Simulation summary

| crystal | symmetry | method | result |
|---|---|---|---|
| RuP4H4 | #20 | HSE06 | calculated band gap E_g 2.79 eV |
| sodium lutetium ruthenium oxide (NaLu2RuO6) | #14 | r2SCAN | magnetic moment 0.00 μ_B/atom |
| barium rhodium silicide (BaRhSi) | #198 | optB86b-vdW | ΔH_f -0.69 eV atom⁻¹ |
| calcium rhenium oxide (CaReO3) | #62 | PBEsol with spin-orbit coupling | weak ferromagnetic moment per magnetic atom 0.067 μ_B; canting angle of the magnetic moments 1.96 ° |